First-principles data

At the r2SCAN+rVV10 level, the reaction HfCp(OMe)3 → C8H13HfO3* + H* (by C-H scission; HfCp(OMe)3 = (cyclopentadienyl)trimethoxohafnium) at a full inhibitor layer of butanethiol (bound by BuSH → C4H9* + S* + ½ H2; 2.7 per nm²) on bare W(110) (1.48 nm² cell) shows a reacting C–H bond distance at the saddle point of 1.56 Å, a reacting H–W bond distance at the saddle point of 1.81 Å and a reacting C–W bond distance at the saddle point of 2.53 Å.
At the r2SCAN+rVV10 level, the reaction Ru(cymene)(chd) → C16H21Ru* + H* (by C-H scission; Ru(cymene)(chd) = (1,3-cyclohexadiene)(p-cymene)ruthenium) at a full inhibitor layer of (dimethylamino)trimethylsilane (bound by SiMe3(NMe2) → SiC5H14N* + ½ H2; 1.9 per nm²) on Ru (0001), bare (1.57 nm² periodic slab model) (remark: the inhibitors move aside, over an unknown barrier) shows a reacting C–H bond distance at the saddle point of 1.64 Å, a reacting H–Ru bond distance at the saddle point of 1.70 Å and a reacting C–Ru bond distance at the saddle point of 2.20 Å.